{"compound": "gaseous WS3⁻", "system": "doublet, anion of: tungsten trisulfide", "method": "ωB97X-D3(BJ)", "zero-point energy [eV]": 0.121}
{"compound": "gaseous SeH(NMe2)", "system": "name: (dimethylamido)hydridoselenium", "method": "ωB97M-V//ωB97X-D3(BJ)", "change in the cation's energy on relaxing from the neutral's geometry [eV]": -1.26}
{"compound": "amorphous InGaZnO4", "system": "Zn atom (neighbours O at 1.94, 1.96 and 2.08 Å; H at 1.58 Å; nearest metal Zn at 3.02 Å; 1.58 Å from the defect) at interstitial H (charge -1; as H on metal; nearest metals Zn at 1.6 Å, Zn at 1.7 Å, Zn at 3.0 Å, Ga at 3.1 Å and Zn at 3.2 Å)", "method": "r2SCAN meta-GGA", "remark": "such values missed their lab check; a learned potential made the glass; usually not the lowest form at this charge", "quadrupole coupling C_Q of ⁶⁷Zn [MHz]": -19.5, "field-gradient asymmetry η": 0.62}
{"compound": "AlNi", "space_group": "Pm-3m", "system": "vacancy-mediated migration of tungsten, substitutional on the Ni site, paired with V_Ni", "method": "optB86b-vdW on r²SCAN geometries", "remark": "the same calculation in r2SCAN missed its lab check; an upper bound", "activation energy of diffusion at a fixed vacancy concentration [eV]": 2.51}
{"compound": "4H-SiC", "system": "La_Si center, site 2a, first coordination shell 4 × C, average site–C distance 1.88 Å", "method": "r2SCAN meta-GGA", "Bader charge of the La atom (defect charge +2) [e]": 1.71, "Bader charge of the La atom (defect charge 0) [e]": 1.65, "Bader charge of the La atom (defect charge -1) [e]": 1.62}
{"compound": "HF-mediated Nb–O bond scission in the Nb2O5 model cluster NbO(OH)2-ONbO(OH)2 in water", "system": "extra explicit waters: 3, etchant: 1 M, path: new group binds to the metal first", "method": "PBE0-D3(BJ)/SMD//B3LYP-D4", "remark": "this method missed its lab check; a lower path may exist; the metal has fewer neighbors than in many solids, so may react far more easily than its film; the metal may hold too few waters; ωB97M-V's barriers on metals are below measured ones; forms with a further bridge, which can be much lower, were left out", "Gibbs energy barrier at 25 °C (largest rise from the reactants or any minimum reached first, even off the path) [kJ/mol]": 69.1, "log10 of the Eyring rate per bond in s⁻¹ (25 °C, 1 mol/L of etchant)": 0.7}
{"compound": "[Zn(C6H4NO2)(H2O)4]+ in water", "system": "octahedral, singlet, ligand bound by 1 carboxyl O and 1 ring N; ligand, in any protonation state: picolinate", "method": "ωB97M-V/SMD//B3LYP-D4 with 12 explicit outer waters", "total intrinsic atomic orbital charge on the outer waters [e]": 0.28}
{"compound": "amorphous InGaZnO_x (In/Ga/Zn molar ratio 1/1/4)", "system": "O atom (bonded to 4 Zn; 3.66 Å from the defect) at an O vacancy (charge +2; the missing O was bonded to 1 Ga and 3 Zn; nearest metals Zn at 2.2 Å, Zn at 2.4 Å, Ga at 2.4 Å, Zn at 2.6 Å and Ga at 3.1 Å)", "method": "r2SCAN meta-GGA", "remark": "not checked against measurements; a learned potential made the glass; without the cell's charged background, about 0.2 eV higher per unit of positive charge; with the core hole its sign may differ", "initial-state O 1s binding-energy shift (relative to its element's mean in the defect-free film) [eV]": 0.19, "initial-state O 1s binding-energy shift (relative to the same atom without the defect) [eV]": 0.06}
{"compound": "SiH2OH(a) → SiH2(a) + OH(a) at the Si-terminated WSi2(112) surface, tetragonal polymorph", "method": "harmonic transition-state theory on RPBE//rev-vdW-DF2", "log10 of the forward rate constant in s⁻¹ (200 °C)": 12.4, "log10 of the forward rate constant in s⁻¹ (300 °C)": 12.5, "log10 of the forward rate constant in s⁻¹ (400 °C)": 12.6, "log10 of the backward rate constant in s⁻¹ (300 °C, per site at unit coverages)": 7.2}
{"compound": "reaction GaF(OH)(g) + e⁻ → Ga(OH)(g) + F⁻(g)", "method": "B2GP-PLYP-D3(BJ)//ωB97X-D3(BJ)", "remark": "not checked against measurements", "thermochemical threshold energy at 0 K [eV]": -0.15}
{"compound": "amorphous AlOF", "system": "ligand transfer F* + Hacac → acac* + HF, which hands acac to a top Al atom (originally bonded to 4 F and 2 O), 1.39 nm² cell", "method": "ωB97M-V//r²SCAN+rVV10", "remark": "not checked against measurements; one site of one small amorphous model; other bonds change too; the product has a lower form; the starting site has a lower form", "reaction energy (from the separated reactants to the separated products) [eV]": 0.13}
{"compound": "Si dangling bond with two Ge back bonds and one Si back bond near the interface between a HfO2/SiO2 stack and Si0.75Ge0.25(001) strained to the Si lattice constant", "system": "0.6 Å into the Si0.75Ge0.25 from interface 4, the lower (001) face of Si0.75Ge0.25 against SiO2, total charge 0, reaction: Si• + H2 → Si-H + H", "method": "r²SCAN+rVV10 + transition-state theory with a kT/h prefactor", "remark": "one path at one site in one model; the released atom ends up bonded, not free; an end point may not be fully relaxed; the same calculation in HSE06 missed its lab check", "log10 of the zero-point-corrected forward rate per second (at 125 °C)": 2.5, "log10 of the zero-point-corrected forward rate per second (at 400 °C)": 7.0}
{"compound": "gas-phase dissociative electron attachment e⁻ + Hf(OEt)4 → Hf(OEt)3⁻ + OEt", "method": "ωB97M-V//ωB97X-D3(BJ)", "remark": "not checked against measurements; a structure keeps a stray imaginary mode", "thermochemical threshold energy at 0 K [eV]": 4.75}
{"compound": "W (110), bare", "system": "reaction C2H5S* → C2H5* + S* at a full inhibitor layer of diethyl sulfide (bound by Et2S → C2H5S* + C2H5*; 2.7 per nm²), cell footprint 1.48 nm²", "method": "transition-state theory on rev-vdW-DF2//r²SCAN+rVV10", "remark": "r2SCAN+rVV10 missed its lab check on layers' densities and losses; the products may lie far above their lowest places", "log10 of the reverse rate constant in s⁻¹ (250 °C)": 3.6}
{"compound": "hydrogen-passivated silicon (110) surface outside the reaction site", "system": "reaction SiHCl3(g) → SiHCl2* + Cl* (dissociative adsorption; SiHCl2 goes to the Ge atom and Cl to the Si atom) at two bonded surface atoms (bare Si and bare Ge), cell cross-section 1.25 nm² parallel to the surface", "method": "transition-state theory on RPBE//r²SCAN+rVV10", "remark": "r2SCAN+rVV10 missed its lab check on barriers", "log10 of the rate of crossing the barrier in s⁻¹ (from the gas at 1 Torr, per free site, 400 °C)": -5.3, "log10 of the rate of crossing the barrier in s⁻¹ (from the gas at 1 Torr, per free site, 600 °C)": -3.8, "log10 of the rate of crossing the barrier in s⁻¹ (from the gas at 1 Torr, per free site, 800 °C)": -2.8, "log10 of the rate of crossing the barrier in s⁻¹ (from the gas at 1 Torr, per free site, 1000 °C)": -2.2}
{"compound": "the gas-phase oxidative addition Ir(acac)(CO) + SiH2Cl2 → Ir(SiH2Cl)(acac)Cl(CO)", "system": "acac: acetylacetonate", "method": "ωB97X-D3(BJ)", "reaction entropy at 298 K and 1 bar [J/(mol K)]": -174.2, "zero-point contribution to the reaction enthalpy [kJ/mol]": 3.4}
{"compound": "unsupported (110) nanosheet comprising 8 cationic layers of orthorhombic Pca21-HfO2", "system": "polar c axis, 1 NH substituting for O per face in a 36 Å² surface cell", "method": "r²SCAN+rVV10", "remark": "not checked against measurements", "mean bond length of NH bound to 3 cations (at the surface) [Å]": 2.25, "mean Bader charge of NH bound to 3 cations (at the surface) [e]": -1.20, "mean bond length of O bound to 2 cations (at the surface) [Å]": 2.01, "mean Bader charge of O bound to 2 cations (at the surface) [e]": -1.27, "mean bond length of O bound to 3 cations (at the surface) [Å]": 2.08, "mean Bader charge of O bound to 3 cations (at the surface) [e]": -1.31}
{"compound": "hydroxylated monoclinic ZrO2(-111), with 2.3 terminal OH, 2.3 bridging OH and 2.3 H2O per nm²", "system": "etch step *Zr + *OH + HF(g) → *Zr-F + H2O(g) (HF turning OH into H2O), 1.33 nm² cell", "method": "rev-vdW-DF2//r²SCAN+rVV10", "remark": "not checked against measurements; a better way to the gas may need less; no saddle was found; the barrier from the intact adsorbed state is unknown", "overall barrier (largest rise from any state to a later one, desorption included) [eV]": 1.05}
{"compound": "Zn at the Σ3 (111)[1-10] symmetric tilt grain boundary of bcc Mo", "system": "0.69 nm² per solute atom", "method": "r2SCAN meta-GGA", "remark": "not checked against measurements", "free-surface segregation energy from a substitutional site in bulk Mo (negative if bound) (solute at its most stable site on either fracture surface) [eV]": -1.39}
{"compound": "a shorted capacitor of tetragonal (P4mm) BaTiO3 (001) between Pt(001) electrodes", "system": "17 cation planes thick, ending in TiO2, at -3% biaxial strain, fcc Pt strained to fit the film, abrupt single-domain model", "method": "LDA on r²SCAN+rVV10 geometries", "remark": "the same calculation in HSE06 missed its lab check; a band edge is near the Fermi level in r2SCAN+rVV10, so carriers may spill into the film", "electron barrier (interface that the polarization points away from) [eV]": 0.45, "electron barrier (interface that the polarization points toward) [eV]": -0.14, "hole barrier (interface that the polarization points away from) [eV]": 1.37, "hole barrier (interface that the polarization points toward) [eV]": 1.97}
{"compound": "one Au atom on free-standing monolayer 1H-MoTe2 with one Te vacancy in the upper face", "method": "RPBE on r²SCAN+rVV10 geometries", "remark": "the same calculation in r2SCAN+rVV10 missed its lab check", "binding energy (at its deepest site, against the free atom, positive if bound) [eV]": 2.53, "energy relative to the free atom (at the transition state for passing through) [eV]": 1.13, "energy relative to an adatom on the pristine sheet (at its deepest site) [eV]": -1.89, "energy relative to an adatom on the pristine sheet (at the transition state for passing through) [eV]": 1.77}
{"compound": "S on the Si site at the (111) twin boundary in MnP-type NiSi", "system": "solute coverage 0.88 atoms/nm²", "method": "r2SCAN meta-GGA", "shortest S-Si distance [Å]": 2.18, "shortest S-Ni distance [Å]": 2.21, "expansion normal to the boundary, relative to the clean one [Å]": 0.00}
{"compound": "Ru(0001) with no preadsorbed species", "system": "band of the Ru-Mo stretch of Mo bonded to five F and three Ru (mixed with the skeletal bend at Mo bonded to five F and three Ru; motion of the slab's own bonds; one mode per cell) at the reacting site after the step MoF6 → MoF5* + F*, cell covering 1.0 square nanometres", "method": "rev-vdW-DF2", "remark": "not checked against measurements; the product may have lower forms", "infrared intensity (per cell, field normal to the surface) [km/mol]": 7.0}
{"compound": "VSi2", "space_group": "P6_222", "system": "hydrogen trapped by the vanadium vacancy, H coordination: 1 V + 2 Si, incl. E_f of the V vacancy, μ_H from H2(g), μ_V from elemental V", "method": "RPBE on rescaled r²SCAN geometries", "remark": "not checked against measurements", "solution energy (without zero-point energy) [eV]": 3.58, "solution energy (with zero-point energy from r2SCAN) [eV]": 3.64}